Calculations on a vacancy of O in bixbyite In2O3 (Ia-3) (charge +1, spin 1/2, about C1 symmetry) with HSE06 (remark: probably depends on the cell's size) yield a N↑ − N↓ summed over all In atoms of 0.50 electrons and a N↑ − N↓ summed over all O atoms of 0.50 electrons.

With DD-PBE0 on HSE06 geometries, we obtain for P-site O (O_P) in cubic indium(III) phosphide (F-43m, No. 216) (q = 0, S = 1/2, approximately Td symmetry) a N↑ − N↓ summed over all In atoms of 0.47 electrons, a N↑ − N↓ summed over all O atoms of 0.09 electrons and a N↑ − N↓ summed over all P atoms of 0.43 electrons.

With HSE06, we obtain for Zn-site In paired with a Zn vacancy (In_Zn–V_Zn) in wurtzite zinc(II) oxide (charge state +1, S = 1, approximately Cs symmetry) a N↑ − N↓ summed over all In atoms of 0.00 electrons, a N↑ − N↓ summed over all O atoms of 1.96 electrons and a N↑ − N↓ summed over all Zn atoms of 0.04 electrons.

Calculations on the In–vacancy pair (In_Si–V_Si) in diamond cubic silicon (Fd-3m, No. 227) (q = -1, S = 1, approximate D3d symmetry) with DD-PBE0 on HSE06 geometries yield a N↑ − N↓ summed over all In atoms of 0.00 electrons and a N↑ − N↓ summed over all Si atoms of 2.00 electrons.